## clean (001) face of TiSi<sub>2</sub> in the C54 structure, surface Ti atom (bonded to 2 H and 8 Si, and to Si of the adsorbate; 0.1 Å above the adsorbate-free surface's top heavy atom) beside reacted trisilylamine (split into H8NSi3 (on Si and Ti) and H (on Si and Ti)), surface coverage 0.64 nm⁻²
r2SCAN ΔSCF on r2SCAN+rVV10 geometries results
remark: its lab check passed, but had no case like this; the thin slab distorts; the surface is metastable, as it has a lower form; other products may be lower
core-level Ti 2p3/2 binding-energy shift (relative to the substrate's own line): 0.66 eV
initial-state part of the Ti 2p3/2 shift (relative to the substrate's own line): 0.97 eV
final-state (screening) part of the Ti 2p3/2 shift (relative to the substrate's own line): -0.31 eV

## clean TiN(100) surface, surface Ti atom (bonded to 5 N, and to C of the adsorbate; 0.1 Å above the adsorbate-free surface's top heavy atom) beside intact adsorbed butanal, surface coverage 0.86 nm⁻²
RPBE ΔSCF on r2SCAN+rVV10 geometries results
remark: its lab check passed, but had no case like this
core-level Ti 2p3/2 binding-energy shift (relative to the substrate's own line): 0.17 eV